DFT results

HfZrTi2Ge2 (space group Fmm2) by SG4 (remark: doubtful: it includes the strain energy of another functional's geometry) => E_mix (ref. HfTiGe and ZrTiGe, both I4/mmm) 0.647 meV per atom